Simulation summary

[HISS] monoclinic HfO2 (space group P21/c), C on O's site, on the O site with 4 Hf neighbours at a mean 2.20 Å, net spin 0 μB at charge 0 and 1 μB at charge -1 (remark: one charge is never the lowest (negative U)): mass-weighted displacement ΔQ between the charge states (0/-1) = 6.66 amu^½ Å, largest displacement of an atom between the charge states (0/-1) = 0.68 Å